Computed values

- transition state 2 of the aqueous-phase TaO(OH)2-OTaO(OH)2 + H3PO4 reaction (Ta–O scission, cluster model of Ta2O5), 6 further explicit waters, etchant at 1 mol/L, a path on which the metal first binds the new group; at this point: H transfer: ωB97M-V/SMD//B3LYP-D4 Ta-O WBO (bond to leaving group) 0.53, intrinsic atomic orbital partial charge on the central tantalum atom 2.01 e, leaving O atom charge (IAO) -0.81 e
- the fourth transition state in the aqueous cleavage of the Ta-O bond of TaO(OH)2-OTaO(OH)2 (a cluster model of Ta2O5) by HF2⁻, 3 further explicit waters, etchant at 1 mol/L, a path on which the metal first binds the new group; at this point: 2 H transfers: ωB97M-V/SMD//B3LYP-D4 Ta-O WBO (bond to leaving group) 0.69, intrinsic atomic orbital partial charge on the central tantalum atom 2.04 e, leaving O atom charge (IAO) -0.86 e